CdBeTe2 (space group I-42d), at 600 K | r2SCAN+rVV10 | lattice thermal conductivity (a): 3.0 W/(m K) | lattice thermal conductivity (b): 3.0 W/(m K) | lattice thermal conductivity (c): 2.6 W/(m K)
Co1 N3 Sr1 (space group No. 12) | r2SCAN and HSE06 | strongest infrared line: 1815 cm-1 | strongest infrared line's intensity: 8345 km/mol | total infrared intensity: 9283 km/mol | highest polar longitudinal frequency: 1953 cm-1
B3 H12 K1 Sr1 (space group No. 33) | DFT-r2SCAN | mean phonon frequency (K): 85 cm-1 | mean phonon frequency (Sr): 104 cm-1 | mean phonon frequency (B): 558 cm-1 | mean phonon frequency (H): 1294 cm-1
Rb3V5O14 (space group P31m) | DFT-HSE06 | electronic permittivity: 3.69 | refractive index: 1.92 | birefringence: 0.403 | reflectance below the gap: 0.100 | electronic polarisability: 39.4 Å³ per formula unit